Calculated properties

LuScTi<sub>2</sub>O<sub>7</sub> (lutetium scandium titanium oxide) in C2/m by GGA-PBE → hole eff. mass (directional harmonic avg.) 1.358 m_e
InGaAlP<sub>3</sub> (indium gallium aluminum phosphide) in C222 by PW91 → hole eff. mass (directional harmonic avg.) 0.249 m_e